Simulation summary

| Crystal | Space group | Case | Theory | Remark | Result |
|---|---|---|---|---|---|
| GaN | F-43m | under uniaxial tension along [110], all other stress components relaxed | r²SCAN | - | volumetric strain at a tensile strain of 30% 4.7 %; volumetric strain at a tensile strain of 32.5% 0.4 % |
| RuSi | Pm-3m | under a constant hydrostatic pressure of 8 GPa, in shear on (110) along [001], other stresses relaxed, stress and strain counted from the hydrostatic state | r²SCAN | past the first instability in r2SCAN | relative volume change at 35% shear strain 6.9 % |